r²SCAN run on VB3 [C2/m], (100) surface finished: WF = 5.4 eV
GGA-PBEsol run on (10-10)-oriented Ti4In2CN surface [P-3m1] finished: WF = 4.0 eV
r²SCAN run on TbNiSi2 [Cmcm], (100) surface, no spin finished: WF = 4.2 eV
GGA-PBEsol run on (110)-oriented Ac2InGe2 surface [P4/mbm] finished: WF = 3.2 eV